Simulation summary

Formula & Symmetry & Case & Method & Bulk modulus [GPa] \\
\hline
orthorhombic ZrNAt & Pmmn, no. 59 & - & r2SCAN+D3(BJ) & 41 \\
tetragonal RuNi₃Al₄ & P4/mmm, no. 123 & - & MACE-MPA-0 (machine-learned potential) & 178 \\
CoNi3PbGe & P3m1 & - & MACE-MPA-0 (machine-learned potential) & 89 \\
tetragonal Ca₂CoPtN & P4/mmm, no. 123 & - & r2SCAN meta-GGA & 98 \\
tetragonal Ge₂Zn₂STe₃ & P4/mmm, no. 123 & - & SevenNet-0 (machine-learned potential) & 48 \\
tetragonal TiWN & P4/nmm, no. 129 & - & HSE03 & 284 \\
Y4BSeS2 & Imma & Imma order with 62% unlike pairs & DFT (PBEsol) & 98 \\
MnF3 & Pm-3m & - & MACE-MPA-0 (machine-learned potential) & 76 \\
AgPdSn & F-43m & - & PET-OMat-S (machine-learned potential) & 83 \\
orthorhombic Fe₃Co₂PtNi₂ & Fmmm, no. 69 & - & EAM (force field) & 169 \\
2H-VTe₂ & - & - & r2SCAN+rVV10 & 33 \\
monoclinic Au₈Zn₂Sn & C2/m, no. 12 & - & MACE-MPA-0 (machine-learned potential) & 102 \\
tetragonal Zn₂SSe & I4̄2d, no. 122 & - & PET-OMat-S (machine-learned potential) & 62 \\
Nb7Cr & I4/mmm & - & MACE-MPA-0 (machine-learned potential) & 181 \\
trigonal RhSeBr & P3m1, no. 156 & - & r2SCAN+rVV10 & 37 \\
rhombohedral Ti₂PtNiGe₂ & R3m, no. 160 & - & DFT (PBEsol) & 162 \\